| Compound | Symmetry | System | Theory | Remark | Result |
|---|---|---|---|---|---|
| RbNaHI | P4mm | +1% uniaxial strain along [001] | SevenNet-0 (machine-learned potential) | - | E(ε) − E(0) 0.202 meV/atom; tension-positive uniaxial stress 0.179 GPa |
| O8Ti3V | Cm, No. 8 | -2% biaxial strain in the (001) plane | MACE-MPA-0+D3(BJ) (machine-learned potential) | - | E(ε) − E(0) 8.351 meV/atom; average in-plane stress (tensile positive) -5.591 GPa |
| HgSe2Te2Zn3 | Pmm2, No. 25 | +1.5% uniaxial strain along [100], other dimensions held | Stillinger-Weber (force field) | - | E(ε) − E(0) 1.752 meV/atom; tension-positive uniaxial stress 1.359 GPa |
| Sn5Si7 | Cm | +2% biaxial strain in the (001) plane | PET-OMAD-S (machine-learned potential) | - | E(ε) − E(0) 7.571 meV/atom; average in-plane stress (tensile positive) 2.332 GPa |
| antifluorite disodium selenide | - | -1% uniaxial strain along [001] | MS2 | - | E(ε) − E(0) 0.373 meV/atom; tension-positive uniaxial stress -0.408 GPa |
| MgPtScSi | P63mc, No. 186 | -4.5% uniaxial strain along [1-100] | PET-MAD-S 1.6 (machine-learned potential) | - | E(ε) − E(0) 18.68 meV/atom; tension-positive uniaxial stress -7.881 GPa |
| CHfNZr | Cm, No. 8 | +1.6% uniaxial strain along [100] | PET-OMAD-S (machine-learned potential) | - | E(ε) − E(0) 3.155 meV/atom; tension-positive uniaxial stress 5.300 GPa |
| La4OS5 | Cm, No. 8 | -2.4% biaxial strain in the (001) plane | SevenNet-0+D3(BJ) (machine-learned potential) | - | E(ε) − E(0) 6.573 meV/atom; average in-plane stress (tensile positive) -1.892 GPa |
| Hg3MgS3Se | Pm, No. 6 | +2% biaxial strain in the (001) plane | SevenNet-0 (machine-learned potential) | - | E(ε) − E(0) 4.058 meV/atom; average in-plane stress (tensile positive) 1.226 GPa |
| Al3As2Ga2P3 | R3m, No. 160 | +1.5% biaxial strain in the (0001) plane | PET-OMat-S (machine-learned potential) | - | E(ε) − E(0) 4.988 meV/atom; average in-plane stress (tensile positive) 2.374 GPa |
| K4P2Zn | R-3m, No. 166 | +3% shear strain between [0001] and [1-100] | MACE-MPA-0 (machine-learned potential) | - | E(ε) − E(0) 0.534 meV/atom; shear stress τ 0.169 GPa |
| B6CoFe5 | Amm2, No. 38 | +3.6% biaxial strain in the (100) plane, other dimensions held | PBE | doubtful | E(ε) − E(0) 31.71 meV/atom |